Nd(0001) on a Ni₅Ge₃(001) substrate by r2SCAN+rVV10 → work of separation 3.39 J/m², shortest distance across 2.59 Å, contact potential -1.39 eV
CuSbS₂(001) on a RbLuSe₂(10-14) substrate by r2SCAN+rVV10 → work of separation 0.45 J/m², shortest distance across 2.43 Å, interface dipole 0.56 eV